{"compound": "Ni_W–H_ad complex in free-standing monolayer 2H-WSe2", "method": "r2SCAN+rVV10", "remark": "a lower bound, as the guest's own compounds aren't counted; not checked against measurements", "formation energy when neutral (W-rich, with Ni from fcc Ni and H from H2 gas) [eV]": 3.22, "formation energy when neutral (Se-rich, with Ni from fcc Ni and H from H2 gas) [eV]": 1.60}